Calculated properties

monoclinic ordered Y2P0.5As0.5Bi [P2/m, No. 10], in the Sc4PAsBi2 lattice
functional: BEEF-vdW
density of states within about 0.2 eV of the Fermi level: 0.237 states/eV per atom

Nb4AsP3 [Pmm2], -1.5% biaxial strain in the (001) plane
functional: MS-PBEl
density of states within about 0.2 eV of the Fermi level: 0.140 states/eV per atom
energy relative to the unstrained cell: 8.800 meV/atom
mean in-plane stress, positive in tension: -5.580 GPa

rhombohedral LaTaC2 (lanthanum tantalum carbide) [R-3m, No. 166]
functional: HSE12
density of states within about 0.2 eV of the Fermi level: 0.158 states/eV per atom
mean Fermi velocity: 5.867 10⁵ m/s

orthorhombic TiMoSi2 (titanium molybdenum silicide) [Pmm2, No. 25]
functional: r²SCAN+rVV10
density of states within about 0.2 eV of the Fermi level: 0.423 states/eV per atom
mean Fermi velocity: 5.662 10⁵ m/s
Drude plasma energy (mean over directions): 5.501 eV
resistivity times mean free path, ρλ (mean over directions): 10.95 10⁻¹⁶ Ω m²

rhombohedral BaPdCuGa intermetallic [R3m, No. 160], biaxial ε∥ = -3%, (0001) plane
functional: TM
density of states within about 0.2 eV of the Fermi level: 0.632 states/eV per atom
mean Fermi velocity: 5.035 10⁵ m/s
mean in-plane stress, positive in tension: -4.835 GPa

HgRhF6 [R-3]
functional: N12
density of states within about 0.2 eV of the Fermi level: 0.801 states/eV per atom
spin polarisation near the Fermi level: -94.79 %
largest spin moment on one atom: 0.644 μB

Ga2AlN2As [Cm]
functional: r2SCAN meta-GGA
density of states within about 0.2 eV of the Fermi level: 0.023 states/eV per atom
shear modulus (Hill average): 81.73 GPa
Young's modulus (Hill average): 204.6 GPa
Poisson's ratio (Hill average): 0.252
Vickers hardness (empirical estimate): 12.34 GPa
longitudinal speed of sound in a polycrystal: 6.834 km/s

hexagonal Nb3N (niobium nitride) [P-6m2, No. 187], in the Re3N lattice
functional: r2SCAN meta-GGA
density of states within about 0.2 eV of the Fermi level: 0.708 states/eV per atom
mean Fermi velocity: 4.031 10⁵ m/s

rhombohedral GeAs2STe3 [R3m, No. 160], in the GeSb2STe3 lattice
functional: rVV10
density of states within about 0.2 eV of the Fermi level: 0.048 states/eV per atom

cubic VPd2Al intermetallic [Fm-3m, No. 225]
functional: SCAN+rVV10
remark: not the ground state
density of states within about 0.2 eV of the Fermi level: 0.666 states/eV per atom
mean Fermi velocity: 4.292 10⁵ m/s
spin polarisation near the Fermi level: 32.21 %
largest spin moment on one atom: 1.926 μB

monoclinic V4Ni intermetallic [C2/m, No. 12], biaxial ε∥ = +1.5%, (001) plane
functional: DFT-LDA
density of states within about 0.2 eV of the Fermi level: 1.095 states/eV per atom

orthorhombic Pt2B (platinum boride) [Pnnm, No. 58]
functional: DFT (PBEsol)
density of states within about 0.2 eV of the Fermi level: 0.242 states/eV per atom
shear modulus (Hill average): 61.83 GPa
Young's modulus (Hill average): 171.6 GPa
Drude plasma energy (mean over directions): 5.641 eV
resistivity times mean free path, ρλ (mean over directions): 13.08 10⁻¹⁶ Ω m²
Poisson's ratio (Hill average): 0.387